DFT results

We ran r2SCAN on InGaZnO$_4$:Nb (R3m, 25% substitution on the In site, [Nb] = 3.1×10²¹ cm⁻³) (crystal with Ga and Zn in separate layers, periodic array of neutral dopants, at the undoped r2SCAN lattice, site symmetry 3m, no spin-orbit coupling) (remark: not checked against measurements; another form is close in energy, and other methods may prefer it; dopant states pin the Fermi level, so the carrier count is an estimate) and found that its mean energy of the majority-spin Nb d level in the conduction band (above the valence band edge) is 3.10 eV, its bottom of the majority-spin Nb d level in the conduction band (above the valence band edge) is 2.19 eV, its top of the majority-spin Nb d level in the conduction band (above the valence band edge) is 3.56 eV, its filling of the majority-spin Nb d level in the conduction band is 51 % and its share on Nb of the majority-spin Nb d level in the conduction band is 74 %.

We ran HSE06 on r2SCAN geometries on InGaZnO4 (R3m) with Nb on 11.1% of the In sites (1.4×10²¹ cm⁻³) (crystal with Ga and Zn in separate layers, periodic array of neutral dopants, at the undoped r2SCAN lattice, site symmetry m, no spin-orbit coupling) (remark: not checked against measurements; another form is close in energy, and other methods may prefer it) and found that its mean energy of the majority-spin Nb d level in the conduction band (above the valence band edge) is 4.68 eV, its bottom of the majority-spin Nb d level in the conduction band (above the valence band edge) is 4.62 eV, its top of the majority-spin Nb d level in the conduction band (above the valence band edge) is 4.71 eV, its filling of the majority-spin Nb d level in the conduction band is 0.0 % and its share on Nb of the majority-spin Nb d level in the conduction band is 74 %.